First-principles data

| Formula | Symmetry | Case | measured | Theory | Remark | Hole mass (harmonic mean over directions) [m_e] |
|---|---|---|---|---|---|---|
| BST 50/50 (BaSrTi2O6) | P4/mmm, No. 123 | (2,2) superlattice | - | r²SCAN | doubtful | 1.266 |
| cubic hafnium dioxide | - | - | - | GGA-PBEsol | - | 0.707 |
| Sn2Ge2TeSSe2 | Pm | 2 + 2 superlattice | - | MS2 | doubtful: the gap is so narrow that the bands may be inverted | 0.341 |
| ordered Al0.5Ga0.5N | P-3m1, No. 164 | (2,2) superlattice | - | GGA-PBE | - | 0.630 |
| Zr2GeSiO8 | Pm | - | - | GGA-PBE | - | 1.869 |
| wurtzite ZnSe | P63mc | - | ZnSe (zincblende, F-43m): hole mass 0.6 m_e | DFT-LDA | - | 0.250 |
| zirconium(IV) chloride (ZrCl4) | P2/c, No. 13 | - | - | DFT-LDA | doubtful | 1.399 |
| scandium orthoniobate (ScNbO4) | Cmmm, No. 65 | - | - | r²SCAN | - | 2.034 |
| Cd2Mg2SeTe3 | Pmm2, No. 25 | - | - | GLLB-SC | - | 0.376 |
| ordered Cd0.25Mg0.75S | Cm, No. 8 | - | - | r²SCAN | - | 0.972 |
| KCuCdS2 | I-4m2 | - | - | GGA-PBEsol | doubtful | 1.684 |
| AgLaO2 | R-3m, No. 166 | - | - | GGA-PBE | doubtful | 1.322 |
| AlAs4Ga2Sc | Pc, No. 7 | (2,2) superlattice | - | GGA-PBE | doubtful | 0.167 |
| ordered KCl0.5I0.5 | R-3m, No. 166 | - | - | GGA-PBE | doubtful | 1.332 |
| AlAsGaInP2 | Pmm2, No. 25 | (1,1) superlattice | - | MS2 | - | 0.254 |
| silver tantalate (AgTaO3) | R-3c, No. 167 | - | - | GGA-PBEsol | - | 1.779 |